Q: What does DFT (r2SCAN) give for CaYLi2In2 (P-3m1)?
A: The E_f is -0.43 eV per atom.

Task: estimate the DFT (r2SCAN) result for AgCd2GaS2Se2 (Cm).
Answer: E_f -0.61 eV per atom

Task: estimate the DFT (r2SCAN) result for AlGa3Si4O14 (P1) (remark: doubtful: it includes the strain energy of another functional's geometry).
Answer: E_f -2.75 eV per atom

Task: estimate the DFT-PBEsol result for LuTa3O9 (Pnma).
Answer: E_f -3.07 eV per atom

Q: What does DFT (r2SCAN) give for In8NAs4Sb3 (R3m)?
A: The E_f is -0.16 eV per atom.

Task: estimate the DFT (LDA) result for NaZnPbSb (F-43m).
Answer: E_f 0.02 eV per atom

Task: estimate the OFR2 result for La2NiCu (Fm-3m) (remark: doubtful: it includes the strain energy of another functional's geometry).
Answer: E_f -0.15 eV per atom

Q: What does hybrid DFT (HSE06) give for MgW5Se8 (F-43m) (remark: doubtful: it includes the strain energy of another functional's geometry)?
A: The E_f is -0.05 eV per atom.

Task: estimate the SevenNet-l3i5 (machine-learned potential) result for NaInO2 (R-3m).
Answer: E_f -1.65 eV per atom

Q: What does DFT-PBEsol give for PbCaFeN2 (C2/m)?
A: The E_f is -0.29 eV per atom.

Task: estimate the DFT (r2SCAN) result for Sb3Cl14Br (I4/m).
Answer: E_f -0.74 eV per atom

Q: What does DFT (r2SCAN) give for NaAuH2S2 (Pm)?
A: The E_f is -0.39 eV per atom.

Task: estimate the MACE-MPA-0 (machine-learned potential) result for SrCaPb2Te4 (Imma).
Answer: E_f -1.06 eV per atom

Q: What does LAK give for La3Rh4Sn4 (Immm) (remark: doubtful: it includes the strain energy of another functional's geometry)?
A: The E_f is -0.76 eV per atom.

Task: estimate the RPA@PBEsol result for HfCoNi4 (F-43m) (remark: doubtful: it includes the strain energy of another functional's geometry).
Answer: E_f -0.26 eV per atom

Q: What does DFT-PBEsol give for TaVCo3Cu (R3m)?
A: The E_f is -0.05 eV per atom.

Q: What does hybrid DFT (HSE06) give for RhCoNi2Ag2 (Cm) (remark: doubtful: it includes the strain energy of another functional's geometry)?
A: The E_f is 0.08 eV per atom.

Task: estimate the SG4 result for Ag8Cu (C2/m) (remark: doubtful: it includes the strain energy of another functional's geometry).
Answer: E_f 0.04 eV per atom

Task: estimate the DFT (r2SCAN) result for ScMnS3 (Pnma).
Answer: E_f -1.49 eV per atom

Task: estimate the vdW-DF3-opt2 result for AgHg2InS4 (Cm) (remark: doubtful: it includes the strain energy of another functional's geometry).
Answer: E_f -0.32 eV per atom

Q: What does hybrid DFT (HSE06) give for SrHOCl (P63mc)?
A: The E_f is -2.24 eV per atom.

Task: estimate the PET-OMAD-S (machine-learned potential) result for Sr2Sc2Se5 (Ima2).
Answer: E_f -1.77 eV per atom

Task: estimate the PET-OMat-S (machine-learned potential) result for ZrFe2Sn (Fm-3m).
Answer: E_f -0.22 eV per atom

Q: What does hybrid DFT (HSE06) give for Nb8Fe (Fmmm)?
A: The E_f is 0.15 eV per atom.

Task: estimate the PET-OMat-S (machine-learned potential) result for Ti2TaCo (I4/mmm).
Answer: E_f -0.14 eV per atom

Task: estimate the hybrid DFT (HSE06) result for InGa3As2Sb2 (Pmm2) (remark: doubtful: it includes the strain energy of another functional's geometry).
Answer: E_f -0.30 eV per atom

Q: What does DFT-PBEsol give for Sc2AsSbO8 (Cmmm)?
A: The E_f is -2.34 eV per atom.

Task: estimate the SOGGA11 result for Li2RuO3 (C2/c) (C2 ordering, 56% unlike pairs) (remark: doubtful: it includes the strain energy of another functional's geometry).
Answer: E_f -1.28 eV per atom

Q: What does PET-MAD-S 1.6 (machine-learned potential) give for SrHfSe3 (Amm2)?
A: The E_f is -1.68 eV per atom.

Q: What does MACE-MPA-0 (machine-learned potential) give for HfZrTi2As2 (Cmcm)?
A: The E_f is -0.94 eV per atom.

Task: estimate the rVV10 result for Zr2CoIn8 (P4/mmm) (remark: doubtful: it includes the strain energy of another functional's geometry).
Answer: E_f -0.09 eV per atom

Q: What does DFT-PBEsol give for Mg2Zn2S3Se (R3m)?
A: The E_f is -1.03 eV per atom.